First-principles data

CoPd₅C₂ (space group C2); GGA-PBEsol; formation enthalpy: 0.16 eV/atom
Hf2ZrSe4Te2 (space group Cm); LDA; DOS within ~0.2 eV of EF: 0.150 states/eV per atom
USbSe (space group P4/nmm); TASK; DOS within ~0.2 eV of EF: 0.745 states/eV per atom; spin polarization near EF: 77.33 %; largest atomic spin magnetic moment: 2.692 μB [measured: ordered moment = 1.5 μB (ZrSiS type, for U)]
NiCu₄ (space group P4₂/m); GGA-PBEsol; average volume per atom: 11.1 Å³/atom
C40 NbSi2 (space group P6422); LDA; DOS within ~0.2 eV of EF: 0.387 states/eV per atom
Au5Zn4Ge (space group P4/mmm), at 16 GPa; LDA; DOS within ~0.2 eV of EF: 0.208 states/eV per atom
Fe₅Co₃NiPd (space group Cm), +1.5% uniaxial strain along [010]; r²SCAN; net spin moment: 2.12 μB/atom
TiPd (space group P4/nmm), on the lattice of TiAg; GGA-PBEsol; theoretical E_gap: 0.00 eV
TlInMnSnI₆ (space group R3); PET-OMat-S (machine-learned potential); bulk modulus K: 17 GPa
LaRu₂Si (space group Cmcm), at 16 GPa; r²SCAN+rVV10; DOS within ~0.2 eV of EF: 0.550 states/eV per atom
MgSnSi₂O₇ (space group C2); LDA; theoretical smallest valence-to-conduction band gap at the same k-point: 3.538 eV
NaBaHgSb (space group F-43m); GGA-PBEsol; lowest ω_opt(Γ) (< 0 if imaginary): 50.93 cm⁻¹; optical anisotropy Δn (ne − no): 0.000
ZnPbHg₆S₈ (space group Pm), on the lattice of ZnPbHg6Se8; HSE06; theoretical smallest valence-to-conduction band gap at the same k-point: 1.291 eV
Ba2In2O5 (space group Ima2); r²SCAN (remark: doubtful); harmonic average of the effective mass of holes over crystal directions: 0.719 m_e
Pu₅Si₃ (space group I4/mcm); LDA; DOS within ~0.4 eV of EF: 3.042 states/eV per atom; spin polarization near EF: 67.59 %; largest atomic spin magnetic moment: 5.110 μB
RuNi₃Co₂ (space group P3m1); GGA-PBEsol; reflectivity R(λ = 589 nm): 72.56 %; index of refraction n for 589 nm light: 2.514; optical extinction coefficient at a wavelength of 589 nm: 4.929; index of refraction n for 193 nm light: 1.061; optical extinction coefficient at a wavelength of 193 nm: 2.103